Calculated properties

[r2SCAN meta-GGA] CaTh₂S₄ (calcium thorium sulfide) (I-42d, tetragonal): formation enthalpy = -2.15 eV atom⁻¹
[DFT (PBE)] TbOH (F-43m, cubic): formation enthalpy = -2.26 eV atom⁻¹
[r2SCAN meta-GGA] Li₃Mg₂Zr₂B₂ (lithium magnesium zirconium boride) (P-6m2, hexagonal): formation enthalpy = -0.35 eV atom⁻¹
[r2SCAN meta-GGA] RbFe₂S₃ (rubidium iron sulfide) (Cmcm, orthorhombic): formation enthalpy = -0.93 eV atom⁻¹
[r²SCAN+rVV10] CsTlCl₃ (cesium thallium chloride) (P2₁/c, monoclinic): formation enthalpy = -1.62 eV atom⁻¹
[r2SCAN meta-GGA] PtIn₄Te₂ (platinum indium telluride) (I4/mcm, tetragonal): formation enthalpy = -0.27 eV atom⁻¹
[DFT (PBE)] Ba3SiO4Te (P1): formation enthalpy = -2.62 eV atom⁻¹
[r²SCAN+rVV10] NaZrO(AsO₄) (C2/c, monoclinic): formation enthalpy = -2.48 eV atom⁻¹